Calculated properties

HSE06 ΔSCF on r2SCAN+rVV10 geometries gives a surface N atom (bonded to 2 H and Al, and to W of the adsorbate; donating an H bond to N; 0.2 Å above the adsorbate-free surface's top heavy atom) beside reacted WF6 (split into F5H2NW (with NH2 from the slab, on N) and F (on Al)) on AlN (10-10) face with all top aluminum sites singly occupied by NH2 and all top nitrogen sites singly occupied by hydrogen (coverage 1.08 per nm²) (remark: its lab check passed, but had no case like this; other products may be lower) an EB(N 1s) (adsorbate-free surface E_vac = 0, calibrated to one experimental line) of 402.67 eV and a N 1s chemical shift referenced to the substrate's own N 1s line of 1.73 eV.
HSE06 ΔSCF on r2SCAN+rVV10 geometries predicts that an N atom (in C7H17HfN2O2; bonded to 2 C and Hf; one of 2 alike) of the adsorbed product of the step O-Hf(NEtMe)3* + HCOOH → O-Hf(NEtMe)2(O2CH)* + HNEtMe (earlier: Hf(NEtMe)4 binds at O-H and loses NEtMe as HNEtMe) on SiO2(101) (α-cristobalite, single SiOH: 4.9 nm⁻²) (coverage 0.61 per nm²) (remark: its lab check passed, but had no case like this; the product may have lower forms) has an EB(N 1s) (adsorbate-free surface E_vac = 0, calibrated to one experimental line) of 403.33 eV.
r2SCAN ΔSCF on r2SCAN+rVV10 geometries gives an N atom (in C12H29N3Ta; bonded to 2 C and Ta; one of 2 alike) of reacted Ta(NtBu)(NEt2)3 (split into C12H29N3Ta (on O and Zr) and C4H10N (on Zr)) on bare monoclinic ZrO2(-111) (coverage 0.56 per nm²) (remark: its lab check passed, but had no case like this; other products may be lower) an EB(N 1s) (adsorbate-free surface E_vac = 0, calibrated to one experimental line) of 403.47 eV.
HSE06 ΔSCF on r2SCAN+rVV10 geometries predicts that an N atom (in C6H16NSi; bonded to 2 C and Si) of reacted SiH3(NiPr2) (split into C6H16ClNSi (with Cl from the slab, with no bond to the surface) and H (on Ge)) on Si0.5Ge0.5(100)-(2×1), with one Cl on each dimer atom (coverage 0.82 per nm²) (remark: its lab check passed, but had no case like this; one random arrangement of the alloy; other products may be lower) has an EB(N 1s) (adsorbate-free surface E_vac = 0, calibrated to one experimental line) of 403.34 eV.
r2SCAN ΔSCF on r2SCAN+rVV10 geometries gives an N atom (bonded to 2 C and Hf) of intact adsorbed HfCp(NMe2)3 on clean (0001) surface of β-Si3N4 (coverage 0.67 per nm²) (remark: its lab check passed, but had no case like this; the surface is metastable, as it has a lower form; partly dissociated, with a bond stretched by over 18%; at best metastable, as a reacted form is lower) an EB(N 1s) (adsorbate-free surface E_vac = 0, calibrated to one experimental line) of 403.22 eV, a N 1s chemical shift referenced to the substrate's own N 1s line of 0.59 eV, a N 1s XPS shift due to initial-state effects, measured from the substrate's own peak of 0.46 eV and a screening component of the substrate-referenced nitrogen 1s binding-energy shift of 0.13 eV.
r2SCAN ΔSCF on HSE06 geometries gives an N atom (bonded to 3 Si at 1.73 to 1.77 Å; 2.8 Å from the defect's centre; 0.3 Å into the amorphous SiO2 from the interface) at a regular Si-Si bond with added S (charge 0; 0.9 Å into the Si from the interface) in a stack of nitrided SiO2 on Si(001) (remark: atoms' shifts narrowly missed their lab check; one small model of the interface) a N 1s peak position in binding energy (zero at the Si VBM, one-point experimental calibration) of 397.24 eV.
PBEsol ΔSCF on r2SCAN+rVV10 geometries predicts that an N atom (bonded to 2 C and Ta; N-C 1.45 to 1.46 Å, N-Ta 2.05 Å) of intact adsorbed Ta(NMe2)5 on bare Pnma-NiSi(010) (shortest cell edge along b) (coverage 0.44 per nm²) (remark: its lab check passed, but had no case like this; the thin slab distorts; the surface is metastable, as it has a lower form; at best metastable, as a reacted form is lower; a charge-transfer final state, so the main line may lie higher) has a N 1s binding energy (referenced to the Fermi level, calibrated to one measured line) of 398.96 eV.
HSE06 ΔSCF on r2SCAN+rVV10 geometries predicts that an N atom (in C2H6N; bonded to 2 C, and to Si of the surface) of reacted ZrCp(NMe2)3 (split into C9H17FN2Zr (with F from the slab, on F) and C2H6N (on Si)) on F-terminated Si(100)-(2×1) (one F per dimer atom) (coverage 0.85 per nm²) (remark: its lab check passed, but had no case like this; other products may be lower) has an EB(N 1s) (adsorbate-free surface E_vac = 0, calibrated to one experimental line) of 404.06 eV.
RPBE ΔSCF on r2SCAN+rVV10 geometries predicts that an N atom (bonded to C and W, and to Ir of the surface) of intact adsorbed W(NtBu)2(NMe2)2 on bare Ir(111) slab (coverage 0.63 per nm²) (remark: its lab check passed, but had no case like this) has a N 1s binding energy (referenced to the Fermi level, calibrated to one measured line) of 397.51 eV.
HSE06 ΔSCF on r2SCAN+rVV10 geometries predicts that an N atom (in C6H18N3Zr; bonded to 2 C and Zr; one of 2 alike) of the adsorbed product of the step O-H* + Zr(NMe2)4 → O-Zr(NMe2)3* + HNMe2 on (010) β-Ga2O3 hydroxylated to 5.8 bridging and 5.8 terminal OH/nm² (coverage 0.73 per nm²) (remark: its lab check passed, but had no case like this; the product may have lower forms) has an EB(N 1s) (adsorbate-free surface E_vac = 0, calibrated to one experimental line) of 402.14 eV.
PBEsol ΔSCF on r2SCAN+rVV10 geometries gives an N atom (bonded to H and 2 C, and to Rh of the surface) of intact adsorbed HNEtMe on bare Rh(111) slab (coverage 1.01 per nm²) (remark: its lab check passed, but had no case like this) a N 1s binding energy (referenced to the Fermi level, calibrated to one measured line) of 399.75 eV.
r2SCAN ΔSCF on r2SCAN+rVV10 geometries gives an N atom (bonded to H and 2 C, and to Hf of the surface) of intact adsorbed HNMe2 on fluorinated monoclinic HfO2(-111), with 18.3 F per nm² (coverage 0.76 per nm²) (remark: its lab check passed, but had no case like this; the surface is metastable, as it has a lower form; a bond of the surface opens) an EB(N 1s) (adsorbate-free surface E_vac = 0, calibrated to one experimental line) of 406.15 eV.
r2SCAN ΔSCF on r2SCAN+rVV10 geometries gives a surface N atom (bonded to 3 Ta, and to Mo of the adsorbate; 0.1 Å above the adsorbate-free surface's top heavy atom) beside the adsorbed product of the step N-H* + MoO2Cl2 → N-MoO2Cl* + HCl on θ-TaN(0001), with a full layer of NH in the places of the next N (coverage 1.12 per nm²) (remark: its lab check passed, but had no case like this; an idealized termination; the program warned about the relaxation's electronic state; the slab is probably too thin, so it may be 0.4 eV off; the product may have lower forms) a N 1s binding energy (referenced to the Fermi level, calibrated to one measured line) of 396.54 eV, a N 1s chemical shift referenced to the substrate's own N 1s line of -1.36 eV, a N 1s XPS shift due to initial-state effects, measured from the substrate's own peak of -1.34 eV and a screening component of the substrate-referenced nitrogen 1s binding-energy shift of -0.02 eV.
RPBE ΔSCF on r2SCAN+rVV10 geometries gives an N atom (bonded to 2 C and Si, and to Cu of the surface) of intact adsorbed SiH2(NMe2)2 on bare Cu(111) slab (coverage 1.14 per nm²) (remark: its lab check passed, but had no case like this) a N 1s binding energy (referenced to the Fermi level, calibrated to one measured line) of 398.94 eV.
PBEsol ΔSCF on r2SCAN+rVV10 geometries gives an N atom (in C5H4N; bonded to 2 C, and to Pt of the surface) of reacted pyridine (split into C5H4N (on O and Pt) and H (on Pt)) on p(2×2)-O/Pt(111) (0.25 ML, fcc hollow) (coverage 0.94 per nm²) (remark: its lab check passed, but had no case like this; other products may be lower) a N 1s binding energy (referenced to the Fermi level, calibrated to one measured line) of 398.83 eV.
HSE06 ΔSCF on r2SCAN+rVV10 geometries predicts that an N atom (in a molecule with no bond to the surface; bonded to 3 Si) of intact adsorbed trisilylamine on amorphous Al2O3 with 7.2 OH per nm² (coverage 0.90 per nm²) (remark: its lab check passed, but had no case like this; one small patch, and a learned potential made the glass; the surface is metastable, as it has a lower form) has an EB(N 1s) (adsorbate-free surface E_vac = 0, calibrated to one experimental line) of 402.63 eV.